LaGe3 (P63/mmc, hexagonal)
functional: r2SCAN
quadrupole coupling size (Ge): 32.1 MHz
highest NQR line (Ge): 4.91 MHz

CsTlCaF6 (Imma, orthorhombic)
functional: r2SCAN
electrons per atom (filled shells, Cs 5p): 6.0
band centre from the valence band top (filled shells, Cs 5p): -5.04 eV
electrons per atom (filled shells, Tl 6s): 0.6
band centre from the valence band top (filled shells, Tl 6s): -4.50 eV
electrons per atom (filled shells, Tl 6p): 0.5
band centre from the valence band top (filled shells, Tl 6p): -2.32 eV

Ti2MnPt2CuAl2 (P-4m2, tetragonal)
functional: r2SCAN
sizes of spin moments (with spin-orbit coupling, Mn): 3.41 μB

Rb2CaThTe4 (P2/m, monoclinic)
functional: r2SCAN+rVV10
distance to the next valence band: 0.01 eV

RuMo2Te4 (P1, triclinic)
functional: r2SCAN with spin–orbit coupling
valence spin splitting: 140 meV
valence spin splitting coefficient α: 0.90 eV Å
conduction spin splitting: 20 meV
conduction spin splitting coefficient α: 0.26 eV Å

Sr2Cu2Cl7 (C2/m, monoclinic)
functional: r2SCAN+rVV10 shifted to the HSE06 gap
calculated onset above band gap: 0.00 eV
onset of direct absorption at 10 per μm: 1.44 eV
direct absorption at 589 nm: 0.078 per μm
efficiency of an ideal solar cell 0.5 μm thick by direct absorption: 24.3 %

NaZn3(H2AsO4)(AsO4)2 (C2/c, monoclinic)
functional: r2SCAN
nearest neighbours (H–O): 1.08 Å
nearest neighbours (As–O): 1.67 Å
nearest neighbours (Zn–O): 2.02 Å
nearest neighbours (Na–O): 2.35 Å

Ir4PtAl5 (P4/mmm, tetragonal)
functional: r2SCAN
mean Bader basin volume (Ir): 22.9 Å³
mean Bader basin volume (Pt): 23.1 Å³
mean Bader basin volume (Al): 4.3 Å³

HfNiGa (P-62m)
functional: r2SCAN
field gradient Vzz (Hf): 9.41 ×10²¹ V/m²
field gradient's asymmetry (Hf): 0.80
quadrupole coupling size (Hf): 767 MHz
highest NQR line (Hf): 153 MHz
field gradient Vzz (Ga): -2.84 ×10²¹ V/m²
field gradient's asymmetry (Ga): 0.98

C8H7CuIN3 (P-1, triclinic)
functional: r2SCAN+rVV10
distance to the next valence band: 0.12 eV

ordered Mg0.5Cd0.5O (Cm, monoclinic)
functional: r2SCAN
electron effective mass: 0.28 m_e

Hf2ZrAs2 (P4/mbm)
functional: r2SCAN
nearest neighbours (Hf–As): 2.74 Å
nearest neighbours (Zr–As): 2.79 Å

LaAu9Bi2 (R-3m)
functional: r2SCAN
mean Bader charge (La): 1.79 e
mean Bader charge (Au): -0.30 e
mean Bader charge (Bi): 0.47 e

ordered W0.5Mo0.5Te2 (Cmm2, orthorhombic)
functional: r2SCAN+rVV10
remark: elastically unstable
elastic constant (C11): 130 GPa
elastic constant (C12): 16.3 GPa
elastic constant (C13): 29.4 GPa
elastic constant (C22): 37.4 GPa
elastic constant (C23): 7.0 GPa
elastic constant (C33): 130 GPa

VIr4Ga3 (I4/mmm, tetragonal)
functional: r2SCAN
electrons per atom (filled shells, V 3d): 3.7
band centre from the Fermi level (filled shells, V 3d): -3.06 eV
electrons per atom (filled shells, Ir 5d): 8.0
band centre from the Fermi level (filled shells, Ir 5d): -3.40 eV
electrons per atom (filled shells, Ga 4s): 1.0
band centre from the Fermi level (filled shells, Ga 4s): -8.42 eV

Zr2Pd2Zn (P4/mbm, tetragonal)
functional: r2SCAN
formation energy: -0.57 eV/atom

TlPbCeBr6 (P-31c, trigonal)
functional: r2SCAN+U
magnetic moment: 0.11 μB/atom

Pd2AuSe3 (P-3m1, trigonal)
functional: r2SCAN
states at the Fermi level per eV per atom of its element (Pd 4d): 0.20
states at the Fermi level per eV per atom of its element (Au 5d): 0.25
states at the Fermi level per eV per atom of its element (Se 4p): 0.27

Y2CoGaC (P4/mmm, tetragonal)
functional: r2SCAN
field gradient Vzz (Y): -13.3 ×10²¹ V/m²
field gradient's asymmetry (Y): 0.29
field gradient Vzz (Co): -10.6 ×10²¹ V/m²
field gradient's asymmetry (Co): 0.00
quadrupole coupling size (Co): 107 MHz
highest NQR line (Co): 23.0 MHz

Sc6InAs2Te3 (C2/m, monoclinic)
functional: r2SCAN
states at the Fermi level per eV per atom of its element (Sc 3d): 0.63
states at the Fermi level per eV per atom of its element (In 5s): 0.004
states at the Fermi level per eV per atom of its element (In 5p): 0.43
states at the Fermi level per eV per atom of its element (As 4s): 0.003
states at the Fermi level per eV per atom of its element (As 4p): 0.043
states at the Fermi level per eV per atom of its element (Te 5s): 0.003

K2Fe(SeO4)2·2H2O (P-1, triclinic)
functional: r2SCAN+U
electron mass (at 14° from a): 0.54 m_e
electron mass (at 13° from [111]): 0.59 m_e
electron mass (along [01−1]): 0.69 m_e

Mn5Cr4O12 (P-1, triclinic)
functional: HSE06
sizes of the largest moments within atomic spheres (Mn): 4.02 μB
sizes of the largest moments within atomic spheres (Cr): 2.48 μB
sizes of the largest moments within atomic spheres (O): 0.10 μB

CaNb2F11 (Ibam, orthorhombic)
functional: r2SCAN
plasma frequency: 0.41 eV
rms Fermi velocity: 1.23 ×10⁵ m/s
resistivity times mean free path: 378 ×10⁻¹⁶ Ω m²
lowest plasma frequency: 0.08 eV
highest plasma frequency: 0.61 eV
resistivity times mean free path along best axis: 178 ×10⁻¹⁶ Ω m²

CoMn2SiO4 (Cm)
functional: r2SCAN+U
elastic constant (C46): -11.7 GPa